Calculated properties

SnGeO₄(001) slab (space group P2/c), slab thickness = 7.6 Å by r2SCAN => electron affinity χ 6.5 eV
GaAl₂P₃(100) slab (space group Imm2), slab thickness = 5.8 Å by HSE06@PBE => electron affinity χ 4.9 eV